Computed values

Calculations on gaseous CH2CHO (name: vinoxy radical) with binary-encounter-Bethe (BEB) theory on Hartree-Fock orbitals with an ωB97M-V threshold (remark: not checked against measurements) yield a total EI cross section (12 eV) of 0.114 Å², a total EI cross section (15 eV) of 0.502 Å², a total EI cross section (20 eV) of 1.45 Å², a total EI cross section (30 eV) of 3.28 Å², a total EI cross section (50 eV) of 5.04 Å² and a total EI cross section (70 eV) of 5.58 Å².
Calculations on gaseous GaFBr2 (name: dibromofluorogallium) with binary-encounter-Bethe (BEB) theory on Hartree-Fock orbitals with an ωB97M-V threshold (remark: not checked against measurements) yield a total EI cross section (12 eV) of 0.0882 Å², a total EI cross section (15 eV) of 1.42 Å², a total EI cross section (20 eV) of 3.94 Å², a total EI cross section (30 eV) of 7.25 Å², a total EI cross section (50 eV) of 9.92 Å² and a total EI cross section (70 eV) of 10.5 Å².
With binary-encounter-Bethe (BEB) theory on Hartree-Fock orbitals with an ωB97M-V threshold, we obtain for gaseous GeF2Cl (name: chlorodifluorogermyl radical) (remark: not checked against measurements) a total EI cross section (12 eV) of 0.0775 Å², a total EI cross section (15 eV) of 0.440 Å², a total EI cross section (20 eV) of 1.68 Å², a total EI cross section (30 eV) of 4.05 Å², a total EI cross section (50 eV) of 6.32 Å² and a total EI cross section (70 eV) of 7.05 Å².
With binary-encounter-Bethe (BEB) theory on Hartree-Fock orbitals with an ωB97M-V threshold, we obtain for gaseous NiCl2 (name: nickel dichloride) (remark: not checked against measurements; Hartree-Fock's electronic state may differ from DFT's) a total EI cross section (12 eV) of 0.0481 Å², a total EI cross section (15 eV) of 1.07 Å², a total EI cross section (20 eV) of 3.20 Å², a total EI cross section (30 eV) of 5.96 Å², a total EI cross section (50 eV) of 8.28 Å² and a total EI cross section (70 eV) of 8.78 Å².
Calculations on gaseous CuFCl (name: chlorofluorocopper) with binary-encounter-Bethe (BEB) theory on Hartree-Fock orbitals with an ωB97M-V threshold (remark: not checked against measurements; Hartree-Fock's electronic state may differ from DFT's) yield a total EI cross section (12 eV) of 0.0386 Å², a total EI cross section (15 eV) of 0.678 Å², a total EI cross section (20 eV) of 2.04 Å², a total EI cross section (30 eV) of 4.10 Å², a total EI cross section (50 eV) of 6.03 Å² and a total EI cross section (70 eV) of 6.63 Å².
Calculations on gaseous Ni(OAc)2 (name: bis(acetato)nickel) with binary-encounter-Bethe (BEB) theory on Hartree-Fock orbitals with an ωB97M-V threshold (remark: not checked against measurements; Hartree-Fock's electronic state may differ from DFT's; a ground state's spin is unsure) yield a total EI cross section (12 eV) of 0.287 Å², a total EI cross section (15 eV) of 1.11 Å², a total EI cross section (20 eV) of 3.72 Å², a total EI cross section (30 eV) of 8.65 Å², a total EI cross section (50 eV) of 13.7 Å² and a total EI cross section (70 eV) of 15.5 Å².
With binary-encounter-Bethe (BEB) theory on Hartree-Fock orbitals with an ωB97M-V threshold, we obtain for gaseous ZnCl2(thf) (name: dichloro(tetrahydrofuran)zinc) (remark: not checked against measurements) a total EI cross section (12 eV) of 0.362 Å², a total EI cross section (15 eV) of 2.28 Å², a total EI cross section (20 eV) of 6.32 Å², a total EI cross section (30 eV) of 12.4 Å², a total EI cross section (50 eV) of 17.9 Å² and a total EI cross section (70 eV) of 19.3 Å².
With binary-encounter-Bethe (BEB) theory on Hartree-Fock orbitals with an ωB97M-V threshold, we obtain for gaseous Hf(OH)4 (name: tetrahydroxohafnium) (remark: not checked against measurements; Hartree-Fock's electronic state may differ from DFT's) a total EI cross section (12 eV) of 0.125 Å², a total EI cross section (15 eV) of 0.933 Å², a total EI cross section (20 eV) of 3.02 Å², a total EI cross section (30 eV) of 6.41 Å², a total EI cross section (50 eV) of 9.60 Å² and a total EI cross section (70 eV) of 10.8 Å².
With binary-encounter-Bethe (BEB) theory on Hartree-Fock orbitals with an ωB97M-V threshold, we obtain for gaseous WO2H(OiPr) (name: hydrido(isopropoxo)dioxotungsten) (remark: not checked against measurements; Hartree-Fock's electronic state may differ from DFT's) a total EI cross section (12 eV) of 0.0694 Å², a total EI cross section (15 eV) of 0.659 Å², a total EI cross section (20 eV) of 3.60 Å², a total EI cross section (30 eV) of 8.63 Å², a total EI cross section (50 eV) of 13.4 Å² and a total EI cross section (70 eV) of 14.9 Å².
With binary-encounter-Bethe (BEB) theory on Hartree-Fock orbitals with an ωB97M-V threshold, we obtain for gaseous AlF2(NH2) (name: amidodifluoroaluminium) (remark: not checked against measurements) a total EI cross section (12 eV) of 0.119 Å², a total EI cross section (15 eV) of 0.418 Å², a total EI cross section (20 eV) of 1.30 Å², a total EI cross section (30 eV) of 3.35 Å², a total EI cross section (50 eV) of 5.42 Å² and a total EI cross section (70 eV) of 6.18 Å².
With binary-encounter-Bethe (BEB) theory on Hartree-Fock orbitals with an ωB97M-V threshold, we obtain for gaseous SnH3(CF3) (name: trihydrido(trifluoromethyl)tin) (remark: not checked against measurements) a total EI cross section (12 eV) of 0.0548 Å², a total EI cross section (15 eV) of 0.704 Å², a total EI cross section (20 eV) of 2.14 Å², a total EI cross section (30 eV) of 4.96 Å², a total EI cross section (50 eV) of 7.58 Å² and a total EI cross section (70 eV) of 8.42 Å².
Calculations on gaseous Si(CF3)3 (name: tris(trifluoromethyl)silicon) with binary-encounter-Bethe (BEB) theory on Hartree-Fock orbitals with an ωB97M-V threshold (remark: not checked against measurements) yield a total EI cross section (12 eV) of 0.124 Å², a total EI cross section (15 eV) of 0.363 Å², a total EI cross section (20 eV) of 1.22 Å², a total EI cross section (30 eV) of 5.16 Å², a total EI cross section (50 eV) of 10.4 Å² and a total EI cross section (70 eV) of 12.8 Å².
Calculations on gaseous BCl3(OH2) (name: aquatrichloroboron) with binary-encounter-Bethe (BEB) theory on Hartree-Fock orbitals with an ωB97M-V threshold (remark: not checked against measurements) yield a total EI cross section (12 eV) of 0.153 Å², a total EI cross section (15 eV) of 1.61 Å², a total EI cross section (20 eV) of 4.63 Å², a total EI cross section (30 eV) of 8.84 Å², a total EI cross section (50 eV) of 12.4 Å² and a total EI cross section (70 eV) of 13.1 Å².
Calculations on gaseous TaMeCl4 (name: tetrachloro(methyl)tantalum) with binary-encounter-Bethe (BEB) theory on Hartree-Fock orbitals with an ωB97M-V threshold (remark: not checked against measurements; Hartree-Fock's electronic state may differ from DFT's) yield a total EI cross section (12 eV) of 0.118 Å², a total EI cross section (15 eV) of 1.58 Å², a total EI cross section (20 eV) of 6.16 Å², a total EI cross section (30 eV) of 12.3 Å², a total EI cross section (50 eV) of 17.3 Å² and a total EI cross section (70 eV) of 18.3 Å².
With binary-encounter-Bethe (BEB) theory on Hartree-Fock orbitals with an ωB97M-V threshold, we obtain for gaseous TaBr5 (name: tantalum pentabromide) (remark: not checked against measurements; Hartree-Fock's electronic state may differ from DFT's) a total EI cross section (12 eV) of 0.824 Å², a total EI cross section (15 eV) of 3.94 Å², a total EI cross section (20 eV) of 10.1 Å², a total EI cross section (30 eV) of 17.2 Å², a total EI cross section (50 eV) of 22.1 Å² and a total EI cross section (70 eV) of 22.6 Å².
With binary-encounter-Bethe (BEB) theory on Hartree-Fock orbitals with an ωB97M-V threshold, we obtain for gaseous HfOI2 (name: diiodooxohafnium) (remark: not checked against measurements; Hartree-Fock's electronic state may differ from DFT's) a total EI cross section (12 eV) of 0.944 Å², a total EI cross section (15 eV) of 3.70 Å², a total EI cross section (20 eV) of 7.64 Å², a total EI cross section (30 eV) of 12.0 Å², a total EI cross section (50 eV) of 14.7 Å² and a total EI cross section (70 eV) of 14.9 Å².
Calculations on gaseous CuCl(PF3) (name: chloro(trifluorophosphine)copper) with binary-encounter-Bethe (BEB) theory on Hartree-Fock orbitals with an ωB97M-V threshold (remark: not checked against measurements; Hartree-Fock's electronic state may differ from DFT's) yield a total EI cross section (12 eV) of 0.533 Å², a total EI cross section (15 eV) of 1.50 Å², a total EI cross section (20 eV) of 3.08 Å², a total EI cross section (30 eV) of 5.98 Å², a total EI cross section (50 eV) of 9.16 Å² and a total EI cross section (70 eV) of 10.4 Å².
Calculations on gaseous ZnCl2(NMe3) (name: dichloro(trimethylamine)zinc) with binary-encounter-Bethe (BEB) theory on Hartree-Fock orbitals with an ωB97M-V threshold (remark: not checked against measurements) yield a total EI cross section (12 eV) of 0.736 Å², a total EI cross section (15 eV) of 2.73 Å², a total EI cross section (20 eV) of 6.73 Å², a total EI cross section (30 eV) of 12.7 Å², a total EI cross section (50 eV) of 17.9 Å² and a total EI cross section (70 eV) of 19.1 Å².
Calculations on gaseous SnFCl (name: chlorofluorotin) with binary-encounter-Bethe (BEB) theory on Hartree-Fock orbitals with an ωB97M-V threshold (remark: not checked against measurements) yield a total EI cross section (12 eV) of 0.202 Å², a total EI cross section (15 eV) of 1.10 Å², a total EI cross section (20 eV) of 2.88 Å², a total EI cross section (30 eV) of 5.30 Å², a total EI cross section (50 eV) of 7.18 Å² and a total EI cross section (70 eV) of 7.55 Å².
Calculations on gaseous BMe2(OH) (name: hydroxydimethylborane) with binary-encounter-Bethe (BEB) theory on Hartree-Fock orbitals with an ωB97M-V threshold (remark: not checked against measurements) yield a total EI cross section (12 eV) of 0.115 Å², a total EI cross section (15 eV) of 0.607 Å², a total EI cross section (20 eV) of 2.58 Å², a total EI cross section (30 eV) of 5.70 Å², a total EI cross section (50 eV) of 8.45 Å² and a total EI cross section (70 eV) of 9.16 Å².
With binary-encounter-Bethe (BEB) theory on Hartree-Fock orbitals with an ωB97M-V threshold, we obtain for gaseous B(NCO)3 (name: tris(isocyanato)borane) (remark: not checked against measurements) a total EI cross section (12 eV) of 0.0713 Å², a total EI cross section (15 eV) of 0.781 Å², a total EI cross section (20 eV) of 2.57 Å², a total EI cross section (30 eV) of 6.63 Å², a total EI cross section (50 eV) of 10.9 Å² and a total EI cross section (70 eV) of 12.5 Å².
With binary-encounter-Bethe (BEB) theory on Hartree-Fock orbitals with an ωB97M-V threshold, we obtain for gaseous NFBr (name: bromofluoronitrogen) (remark: not checked against measurements) a total EI cross section (12 eV) of 0.0818 Å², a total EI cross section (15 eV) of 0.705 Å², a total EI cross section (20 eV) of 1.86 Å², a total EI cross section (30 eV) of 3.72 Å², a total EI cross section (50 eV) of 5.43 Å² and a total EI cross section (70 eV) of 5.93 Å².
Calculations on gaseous SnF4(thf) (name: tetrafluoro(tetrahydrofuran)tin) with binary-encounter-Bethe (BEB) theory on Hartree-Fock orbitals with an ωB97M-V threshold (remark: not checked against measurements) yield a total EI cross section (12 eV) of 0.0359 Å², a total EI cross section (15 eV) of 0.359 Å², a total EI cross section (20 eV) of 2.58 Å², a total EI cross section (30 eV) of 7.91 Å², a total EI cross section (50 eV) of 13.5 Å² and a total EI cross section (70 eV) of 15.6 Å².
Calculations on gaseous AcOnBu (name: butyl acetate) with binary-encounter-Bethe (BEB) theory on Hartree-Fock orbitals with an ωB97M-V threshold (remark: not checked against measurements) yield a total EI cross section (12 eV) of 0.143 Å², a total EI cross section (15 eV) of 1.07 Å², a total EI cross section (20 eV) of 4.34 Å², a total EI cross section (30 eV) of 10.0 Å², a total EI cross section (50 eV) of 15.3 Å² and a total EI cross section (70 eV) of 16.9 Å².